Simulation summary

compound & space group & case & method & remark & result \\
\hline
Cl-terminated Si(001)-(2×1) & - & reaction C (second layer) + Si (top layer) → C (top layer) + Si (second layer) (direct exchange between the top two layers; the two bonded atoms swap places directly, with no adatom or vacancy to help), 2.36 nm² slab cell & transition-state theory on RPBE//r2SCAN+rVV10 & not checked against measurements & common logarithm of the reaction rate constant over the barrier (s⁻¹) at T = 400 °C -9.9; common logarithm of the reaction rate constant over the barrier (s⁻¹) at T = 600 °C -4.5; common logarithm of the reaction rate constant over the barrier (s⁻¹) at T = 800 °C -1.2; common logarithm of the reaction rate constant over the barrier (s⁻¹) at T = 1000 °C 1.1 \\
8-formula-unit perovskite BaTiO3 cell containing 2 Ga in place of Ti and 1 vacant O site & - & most stable of the configurations tested, unstressed P4mm structure & r2SCAN+rVV10 & not checked against measurements & CN_eff(Ti) 5.3; maximum deviation of titanium from its ideal crystallographic position 0.19 Å; average distance from Ga to its bonded neighbors 1.947 Å; shortest Ga bond length 1.842 Å; CN_eff(Ga) 4.9; maximum deviation of gallium from its ideal crystallographic position 0.25 Å \\
free-standing (001) slab of monoclinic (P21/c) HfO2 with 6 cation layers & - & 26 Å² surface cell, 1 HF added to each of the top and bottom faces & r2SCAN+rVV10 & not checked against measurements & average Bader charge per cation in cation layer 1 from each surface, both sides averaged 2.65 e; average Bader charge per cation in cation layer 2 from each surface, both sides averaged 2.65 e; average Bader charge per cation in cation layer 3 from each surface, both sides averaged 2.65 e \\
SiH2I2/Ru(0001), clean surface & - & coverage 0.99 per nm², reacted: split into Si (on Ru), 2 × H (on Ru) and 2 × I (on Ru), 2 Si-H and 2 I-Si bonds opened & vdW-DF2 & the same calculation in r2SCAN+rVV10 missed its lab check & energy of reactive adsorption from the gas phase, negative for exothermic adsorption -3.84 eV \\
β-Mo2N(001) surface reaction MoO2Cl2(ad) + H(ad) → MoO2Cl(ad) + HCl(ad) (Mo/N termination) & - & - & rev-vdW-DF2 & this method missed its lab check; probably too high; only an estimate, as no saddle converged & activation energy Ea (reference: reactants adsorbed separately) 2.45 eV \\
H-covered Si(001)-2×1, with one Sb atom in the nearest like top site that isn't bonded to the site & - & reaction H* + H* → H2(g) (recombinative desorption) at the two atoms of one dimer (Si-H and Si-H), no H on Sb, 2.36 nm² cell & rev-vdW-DF2//r2SCAN+rVV10 & not checked against measurements & E_rxn to fully separated products 1.96 eV; energy of reaction to the adsorbed products (desorption not included) 1.90 eV; E_des of the gaseous product 0.06 eV \\
β-Si3N4(0001) with NH2 and NH coverages of 6.0 and 6.0 nm⁻² & - & band of the symmetric N-H stretch of weakly hydrogen-bonded NH2 bonded to Si (2 modes per cell) at the reacting site after the step N-MoF5* + N2H4 → N-MoF4(NHNH2)* + HF (earlier: MoF6 binds at N-H and loses F as HF; one surface proton had also moved), lateral cell size 1.5 nm² & GGA-PBEsol & such values missed their lab check in r2SCAN+rVV10; the product may have lower forms & intensity-weighted mean harmonic frequency 3394 cm^-1 \\
the reaction CF3CHCHC(CF3)O* → CF3CCHC(CF3)O* + H* on Al-terminated θ-CuAl2(001) & - & - & RPBE//rev-vdW-DF2 & not checked against measurements; the surface itself rearranges & ΔE of reaction with adsorbates at infinite separation 0.64 eV \\
gas-phase dissociative ionization e⁻ + AlMe2(nPr) → AlMe(nPr)⁺ + CH3 + 2 e⁻ & - & - & CCSD(T)//ωB97X-D3(BJ) & not checked against measurements & 0 K thermochemical threshold energy 9.48 eV \\
α-quartz silicon dioxide & No. 154 & point defect Zr_{Si}, charge -1, spin 1/2, about C2 symmetry, nucleus: O with 1 Si at 1.58 Å and 1 Zr at 2.00 Å, 2.0 Å from the atom with the most spin, mean of 2 alike & r2SCAN on HSE06 geometries & a lower, rearranged state exists & ¹⁷O CQ -2.26 MHz; Voronoi spin population of the atom 0.053 electrons \\
single Mo-for-Co substitution 3.0 Å under the mixed Co–Si termination of CoSi(100) & - & - & rev-vdW-DF2 & this method missed its lab check on pure metals & energy of segregation from the corresponding site 4.3 Å deep to this site (negative if favorable) -0.22 eV \\
FE BaTiO3 (tetragonal, P4mm, (001) orientation) between the Rh-terminated faces of two RhAl(001) electrodes shorted together & - & tFE = 17 cation layers, TiO2-terminated, RhAl (CsCl type) strained to the FE lattice, sharp interfaces, single domain, layer index starting at the interface at the tail of P & r2SCAN+rVV10 & not checked against measurements; the electrode is strained by up to 5.7% & out-of-plane polar offset Δz(cation–anion) at cation plane 13 0.11 Å; out-of-plane polar offset Δz(cation–anion) at cation plane 14 0.08 Å; out-of-plane polar offset Δz(cation–anion) at cation plane 15 0.09 Å; out-of-plane polar offset Δz(cation–anion) at cation plane 16 0.07 Å; out-of-plane polar offset Δz(cation–anion) at cation plane 17 0.09 Å \\
the gas-phase ligand exchange MoO2Br2 + SiH(CH3)3 → MoH(O)2Br + SiBr(CH3)3 & - & - & PW6B95-D3(BJ)//ωB97X-D3(BJ) & not checked against measurements & enthalpy of the singlet transition state relative to the separated reactants at 298 K 74.1 kJ/mol \\
P21/c monoclinic phase of Hf0.5Zr0.5O2 with Al dopants at 6.25% of cation sites and charge-neutralizing O vacancies at 1.56% of sites & - & Hf15Zr15Al2O63 SQS supercell, one configuration, matched to the polar phase's (001) plane at +2% biaxial strain, own lowest-energy orientation & r2SCAN+rVV10 & not checked against measurements & mean static k value at fixed strain 18.1; clamped static ε⊥ with the long axis and the twofold axis in-plane 20.4; average ion-clamped dielectric constant ε∞ 4.60; smallest principal static relative permittivity, strain-clamped 15.4; median principal value of the static relative permittivity tensor, constant strain 18.3; maximum principal value of the clamped static dielectric tensor (constant strain) 20.6 \\
amorphous In-Ga-Zn oxide (In:Ga:Zn = 5:1:3) & - & In atom (bonded to 5 O; 2.95 Å from the defect) at an O vacancy (charge +2; the missing O was bonded to 1 Ga and 2 Zn; nearest metals Zn at 2.4 Å, Zn at 2.5 Å, Ga at 2.7 Å, In at 2.9 Å and Ga at 3.4 Å) & r²SCAN & not checked against measurements; a learned potential made the glass; without the cell's charged background, about 0.2 eV higher per unit of positive charge; with the core hole its sign may differ & initial-state In 1s binding energy relative to the average for indium in the defect-free film 0.43 eV; initial-state In 1s core-level binding energy shift relative to the same atom in the defect-free structure -0.11 eV \\
unsupported c-ZrO2(111) film (P-43m, 5 cation layers) & - & in-plane lattice relaxed, with areas as cut, bare, held to its symmetry & one-shot HSE06 on r2SCAN+rVV10 orbitals and geometries & not checked against measurements; keeps its phase only while its symmetry is held & surface energy σ (mean of both faces) 0.93 J m⁻²; ΔE_tot w.r.t. the bulk P21/c phase 388.8 meV per cation \\